DFT results

With r2SCAN on HSE06 geometries, we obtain for a N substitutional on O next to a Sr substitutional on Hf (N_{O}–Sr_{Hf}) in monoclinic HfO2 (charge +2, spin 1/2, on the O site with 3 Hf at a mean 2.08 Å, about C1 symmetry, nucleus: Hf with 7 O at 2.05 to 2.25 Å and 1 N at 2.91 Å, 2.91 Å from the atom with the most spin) an integrated spin magnetization in the atom's Voronoi volume of 0.007 electrons. Calculations on As on Si's site next to Mg on Si's site in 4H-SiC in P63mc (4H polytype, charge +1, spin 1, on the hexagonal site of Si and the quasi-cubic site of Si, about Cs symmetry, nucleus: Si with 4 C at 1.85 to 1.88 Å, 1.85 Å from the atom with the most spin, mean of 2 alike) with DD-PBE0 on HSE06 geometries yield an integrated spin magnetization in the atom's Voronoi volume of 0.005 electrons.